First-principles data

compound & space group & case & theory & DOS within ~0.2 eV of EF [states/eV per atom] \\
\hline
PtAg (0001) & #164 & 9.5 Å thick & r²SCAN & 0.689 \\